Computed values

r²SCAN gives the Cu2HfGa (10-16) surface in #194 a surface energy of 2.1 J/m^2.

r²SCAN gives the Sc3Al (0001) surface in #194 a surface energy of 1.3 J/m^2.

r2SCAN+rVV10 predicts that the ordered Sn0.5Ge0.5Te (111) surface in #6 has a surface energy of 0.4 J/m^2.

r²SCAN gives the Sr2MnZn2As2O2 (001) surface in #139 a surface energy of 0.9 J/m^2.

r2SCAN+rVV10 gives the In2Ga (112) surface in #140 a surface energy of 0.6 J/m^2.

r²SCAN gives the Mg2Pt2Ga (001) surface in #15 a surface energy of 1.3 J/m^2.

r²SCAN gives the Hf4Al5 (100) surface in #139 a surface energy of 2.0 J/m^2.

r²SCAN gives the (111) surface of TaVCo4 in F-43m a surface energy of 2.9 J/m^2.

r²SCAN predicts that the (123) surface of CuGaSnS4 in I-4 (remark: may be polar) has a surface energy of 0.6 J/m^2.

r²SCAN predicts that the (101) surface of SrAg2In5 in Immm has a surface energy of 0.6 J/m^2.

r2SCAN+rVV10 gives a (221)-oriented surface of lead selenide (PbSe) in #221 a surface energy of 0.2 J/m^2.

r2SCAN+rVV10 predicts that the GeAs2S6 (11-20) surface in #146 has a surface energy of 0.3 J/m^2.

r2SCAN+rVV10 gives the Sr14Nb6O29 (11-3) surface in #1 a surface energy of 1.0 J/m^2.

r2SCAN+rVV10 gives the Mg2CdZn2Te5 (221) surface in #5 a surface energy of 0.4 J/m^2.

r²SCAN gives the CdZn2O3 (110) surface in #36 a surface energy of 1.1 J/m^2.

r²SCAN gives the Mn4Fe3Al (110) surface in #69 a surface energy of 2.1 J/m^2.

r²SCAN predicts that the CdSnGeAsP (203) surface in #1 has a surface energy of 0.7 J/m^2.

r²SCAN predicts that the CaGdO2 (10-17) surface in #166 has a surface energy of 0.8 J/m^2.

r2SCAN+rVV10 gives the NdBiAl2O6 (121) surface in #44 a surface energy of 1.8 J/m^2.

r2SCAN+rVV10 predicts that the Zr2GeTe (0001) surface in #160 has a surface energy of 1.4 J/m^2.

r²SCAN predicts that a (001)-oriented surface of Al5O6(BO3) in #36 (remark: may be polar) has a surface energy of 1.4 J/m^2.

r2SCAN+rVV10 gives the K2Si2S5 (100) surface in #15 a surface energy of 0.2 J/m^2.

r²SCAN gives the (110) surface of Rb2CdSnS4 in I-42m a surface energy of 0.2 J/m^2.

r²SCAN predicts that the Ca3In2O6 (101) surface in #55 has a surface energy of 1.3 J/m^2.

r²SCAN predicts that the Mg2GeS4 (001) surface in #82 (remark: perhaps lowered by a distortion) has a surface energy of 0.6 J/m^2.

r²SCAN predicts that the (013) surface of TiV2Cr in Immm has a surface energy of 2.1 J/m^2.

r²SCAN predicts that the LiTl3Mo2O8 (21-30) surface in #186 (remark: perhaps lowered by a distortion) has a surface energy of 0.3 J/m^2.

r²SCAN predicts that the (001) surface of Ba3Ge2Si2 in Immm has a surface energy of 0.3 J/m^2.

r²SCAN gives the (001) surface of Ba4Cu3Mn2O4S4 in Ibam a surface energy of 0.7 J/m^2.

r²SCAN predicts that the SmYCo4 (111) surface in #216 has a surface energy of 1.3 J/m^2.

r²SCAN gives the Li3ZnAl2 (101) surface in #141 a surface energy of 0.9 J/m^2.

r²SCAN gives a (105)-oriented surface of barium bismuth tantalate (BaBi2Ta2O9) in #139 (remark: may be polar) a surface energy of 1.3 J/m^2.